When PbCd3Si2O9 (space group P2_1/c, no. 14) is calculated with r2SCAN meta-GGA, the ρ is 6.40 g/cc, the formation energy with respect to competing phases is -2 meV atom⁻¹ and the cohesive energy is 4.68 eV atom⁻¹.
We ran r2SCAN meta-GGA on KBaTaNb4O9 (space group P4mm, no. 99) and found that its magnetic moment per atom is 0.00 μB/atom.
We ran HSE06 hybrid DFT on Sc2Al4O9 (space group P-3c1, no. 165) and found that its magnetic moment per atom is 0.00 μB/atom.
When Zr2CuAs (space group P2_1/m, no. 11) is calculated with r2SCAN meta-GGA, the K_0 is 142 GPa.
When Y2HfN3 (space group P6_3/mmc, no. 194) is calculated with r2SCAN meta-GGA, the E_form is -1.88 eV atom⁻¹.
We ran r2SCAN meta-GGA on BaLa2NiS2 (space group P-3m1, no. 164) and found that its ρ is 5.33 g/cc, its formation energy with respect to competing phases is 127 meV atom⁻¹ and its cohesive energy is 4.99 eV atom⁻¹.
When a Li14Zn12N13(12-2) slab (space group P1, no. 1) is calculated with r2SCAN meta-GGA, the E_surf is 0.93 J/m2.
When (SF6)(F2) (space group C2/c, no. 15) is calculated with r2SCAN meta-GGA, the magnetic moment per atom is 0.00 μB/atom.
We ran r2SCAN meta-GGA on a SrSn2Bi(10-17) slab (space group R-3m, no. 166) and found that its E_surf is 0.41 J/m2.
When a sodium lutetium fluoride(01-12) slab (space group P3, no. 143) is calculated with r2SCAN meta-GGA, the E_surf is 0.73 J/m2.
When a neutral missing N atom (VN) in MgZrN2 (space group P3m1, no. 156) is calculated with r2SCAN meta-GGA, the total magnetic moment difference (cell with one vacancy minus perfect cell) is 1 Bohr magnetons.
When the (100) surface of ZnH(OH) (space group Pnma, no. 62) is calculated with r2SCAN meta-GGA, the E_surf is 0.11 J/m2.
When KRhSe2 (space group R-3m, no. 166) is calculated with HSE06 hybrid DFT, the calculated lowest direct bandgap is 1.95 eV and the ρ is 5.47 g/cc.
When a Li2ThTe3(010) slab (space group Fddd, no. 70) is calculated with r2SCAN meta-GGA, the IP is 5.20 eV.
When a D024 ZrPt3(0001) slab is calculated with RPBE, the oxygen adsorption energy calculated with the RPBE functional is 0.25 eV, the E_ads of CO (RPBE) is -1.25 eV and the RPBE-calculated ΔE_ads(O) − ΔE_ads(CO) is 1.50 eV.
When Sc10V10C19 (space group R-3m, no. 166) is calculated with r2SCAN meta-GGA, the K_0 is 193 GPa.
When a NbW2B(001) slab (space group Pmmn, no. 59) is calculated with r2SCAN meta-GGA, the E_surf is 3.46 J/m2.
We ran r2SCAN meta-GGA on Bi2MgO6 (space group Pbcn) and found that its atomic volume is 12.5 Å³/atom.
We ran HSE06 hybrid DFT on Bi6MgO4(PO4)4 (space group P-1, no. 2) and found that its E_form is -1.90 eV atom⁻¹.
We ran r2SCAN meta-GGA on a tetragonal dimolybdenum boride(103) slab (space group I4/mcm, no. 140) and found that its E_surf is 3.23 J/m2.
We ran HSE06 hybrid DFT on chalcopyrite In0.5Ga0.5As and found that its E_form is -0.39 eV atom⁻¹.
We ran r2SCAN+rVV10 on germanium monosulfide (space group P4_2/n, no. 86) and found that its rigidity modulus is 14 GPa and its elastic modulus (E) is 36 GPa.
When Th4Ge3 (space group I-43d, no. 220) is calculated with r2SCAN meta-GGA, the magnetic moment per atom is 0.00 μB/atom.
We ran G0W0@r2SCAN (with r2SCAN's spin-orbit coupling added) on NaLiTlMgSbSe4 (space group R3m, no. 160) and found that its calculated direct bandgap E_g,dir (G0W0 with SOC) is 1.19 eV and its calculated minimum direct gap minus fundamental gap from G0W0 with spin-orbit coupling is 0.03 eV.
We ran r2SCAN meta-GGA on ordered Ge0.75Si2.25N4 (space group P-6, no. 174) and found that its ρ is 3.80 g/cc, its formation energy with respect to competing phases is 7 meV atom⁻¹ and its cohesive energy is 5.65 eV atom⁻¹.
We ran PET-MAD, on structures that it relaxed and DFT didn't on the (0001) surface of Dy3Co11B4 (space group P6/mmm) (remark: on the Co side of (0001), with the saddle 0.63 eV below the gas) and found that its dissociative adsorption barrier of gas-phase NH3 (MLIP, on MLIP-relaxed structures) is 0.00 eV.
We ran r2SCAN meta-GGA on Na2Sc24Sb6N21 (space group P-31m) and found that its rigidity modulus is 71 GPa and its elastic modulus (E) is 179 GPa.
When HfAl2 (space group Fd-3m, no. 227) is calculated with r2SCAN meta-GGA, the K_0 is 128 GPa.
We ran r2SCAN meta-GGA on BaLaScRuSiO3 (space group P4/nmm, no. 129) and found that its atomic volume is 16.7 Å³/atom.
When Sr7ZnIr16O48 (space group Cm) is calculated with r2SCAN meta-GGA, the magnetic moment per atom is 0.00 μB/atom.
We ran RPA, on RPBE's structures on the (001) surface of CaIr2Si2 (space group I4/mmm) (sites: 2) and found that its adsorption energy of CO in the random phase approximation is -0.51 eV.
We ran r2SCAN meta-GGA on a BaTm2O4(131) slab (space group Cmcm, no. 63) and found that its E_surf is 1.00 J/m2.